formula, symmetry, system, functional, electronic density of states near the Fermi level (within about 0.4 eV) [states/eV per atom]
hafnium nickel selenide (Hf₆NiSe₂), "P31m, trigonal", "neutral Ni self-interstitial, supercell size: 27 atoms", DFT-PBEsol, 0.662